{"compound": "SnPbHf₂O₆", "space_group": "R3m", "method": "SevenNet-0 (machine-learned potential)", "ΔHf [eV atom⁻¹]": -2.60}
{"compound": "Cd3HgSn4Se4", "space_group": "P3m1", "method": "r2SCAN", "remark": "doubtful: this method may have relaxed the cell to another structure than the given one", "ΔHf [eV atom⁻¹]": -0.23}
{"compound": "Na₂LiInBrCl₅", "space_group": "P1", "method": "PET-MAD-S 1.6 (machine-learned potential)", "ΔHf [eV atom⁻¹]": -1.78}
{"compound": "KClF₂", "space_group": "R3̄m", "method": "r2SCAN", "ΔHf [eV atom⁻¹]": -1.81}
{"compound": "VMnZn", "space_group": "I4mm", "method": "RPA@r2SCAN", "ΔHf [eV atom⁻¹]": -0.07}
{"compound": "Sc3VRu4", "space_group": "P4/mmm", "method": "LDA", "ΔHf [eV atom⁻¹]": -0.52}
{"compound": "GaInSe₂", "space_group": "R3m", "method": "vdW-DF-cx", "ΔHf [eV atom⁻¹]": -0.46}
{"compound": "WMoPt₂", "space_group": "I4/mmm", "method": "AM05", "remark": "doubtful: it includes the strain energy of another functional's geometry", "ΔHf [eV atom⁻¹]": -0.25}
{"compound": "LaAgTe₂", "space_group": "P4̄2₁m", "method": "PBEsol", "ΔHf [eV atom⁻¹]": -0.94}
{"compound": "NiCu₂Sn₄", "space_group": "C2/m", "method": "LDA", "remark": "doubtful: it includes the strain energy of another functional's geometry", "ΔHf [eV atom⁻¹]": -0.12}
{"compound": "Cs₂NaRhI₄Br₂", "space_group": "C2/m", "method": "LDA", "ΔHf [eV atom⁻¹]": -1.38}
{"compound": "Ti₂CuSn", "space_group": "P4/mmm", "method": "r2SCAN", "ΔHf [eV atom⁻¹]": -0.25}